crystal, theory, C-O distance in the transition state (breaking bond) [Å], magnitude of the transition state's imaginary frequency (rigid slab) [cm-1], net Bader charge on the adsorbate in the transition state [e], zero-point correction to the forward barrier [eV]
the reaction HCO* → CH* + O* on Al-terminated Ni2Al3(10-11), rev-vdW-DF2, 2.28, 265, -2.84, -0.07